Computed values

compound  symmetry  method  onset energy of strong light absorption (abs. coeff. 10/μm) [eV]  power reflection coefficient at 589 nm [%]  index of refraction at 589 nm  optical extinction coefficient at a wavelength of 589 nm  index of refraction at 193 nm  optical extinction coefficient at a wavelength of 193 nm
SnSeTe  C2  evGW0@PBEsol  1.200  54.70  3.864  3.235  1.259  2.064